Calculated properties

La₆RhSn₂ in P31m, no. 157, neutral H in an interstitial position, calculated in a cell of 27 atoms | optPBE-vdW | electronic density of states near the Fermi level (within about 0.4 eV) 1.096 states/eV per atom
Ti2WP2 in P4/mbm | MS2 | electronic density of states near the Fermi level (within about 0.4 eV) 0.554 states/eV per atom
Mg₂PtPd₃ in Cmmm, no. 65, neutral Pt-on-Mg antisite defect, calculated in a cell of 36 atoms | HSE | electronic density of states near the Fermi level (within about 0.4 eV) 0.344 states/eV per atom
MgTi₅Ni₆ in C2/m, no. 12, substitutional Sc on the Ti site (site 2 of 3), substitution level 1/10 | rVV10 | electronic density of states near the Fermi level (within about 0.4 eV) 1.019 states/eV per atom